Calculated properties

[DFT-r2SCAN] Al2GaScN4 (#111), [001] axis strained uniaxially by -1.5%: energy relative to the unstrained structure = 1.063 meV atom⁻¹, uniaxial tensile stress (negative in compression) = -1.974 GPa
[MACE-MPA-0 (machine-learned potential)] Pb2PtCaO6 (#65), +4.5% strain along the [100] axis, no transverse cell relaxation: energy relative to the unstrained structure = 15.87 meV atom⁻¹, uniaxial tensile stress (negative in compression) = 7.383 GPa
[r²SCAN+D4] CaO2 (#15), [010] axis strained uniaxially by +1%: energy relative to the unstrained structure = 0.514 meV atom⁻¹, uniaxial tensile stress (negative in compression) = 1.350 GPa
[DFT-r2SCAN] In2Al2NP3 (Pmm2), -1.5% uniaxial strain along [010]: energy relative to the unstrained structure = 1.995 meV atom⁻¹, uniaxial tensile stress (negative in compression) = -2.152 GPa